Computed values

Task: estimate the DFT (PBE) result for Hf2ZrNbO8 [Pmm2] (+2% uniaxial strain along [100], other dimensions held) (remark: doubtful).
Answer: density of states within about 0.4 eV of the Fermi energy 0.255 states/eV per atom